Computed values

[GGA-PBEsol] Ni (nickel) (#225), A-type step on the (111) surface, obtained from the unreconstructed stepped (557) surface with single-layer steps and 12.0 Å terraces (remark: such dipoles came out smaller than the few measured ones): step dipole moment per period (positive if it lowers the work function) = 0.135 D